Simulation summary

[HSE06+D3] In2TeSe (P-6m2), P-6m2-ordered, unlike-pair fraction 0%: E − E(P-6m2 order, 33% unlike pairs) = 0.021 meV/atom
[vdW-DF-cx] Ga2TeSe (P-6m2), P-6m2-ordered, unlike-pair fraction 0% (remark: doubtful: it includes the strain energy of another functional's geometry): E − E(P-6m2 order, 33% unlike pairs) = 0.173 meV/atom
[RPA@r2SCAN] ZrNbGaC (P-3m1), P3m1-ordered, unlike-pair fraction 0%: E − E(P-6m2 order, 33% unlike pairs) = 16.60 meV/atom